Pb2TeS (space group P4/mmm)
functional: LDA (VWN)
remark: doubtful: it includes the strain energy of another functional's geometry
energy of mixing from PbS and PbTe in the Fm-3m structure: 87.53 meV/atom

Pb4Te3S (space group Pm-3m)
functional: DFT (r2SCAN)
remark: doubtful: the cell and its end members may not have kept one structure
energy of mixing from PbS and PbTe in the Fm-3m structure: 61.70 meV/atom

Pb4TeS3 (space group Pm-3m)
functional: B3PW91
remark: doubtful: it includes the strain energy of another functional's geometry
energy of mixing from PbS and PbTe in the Fm-3m structure: 75.20 meV/atom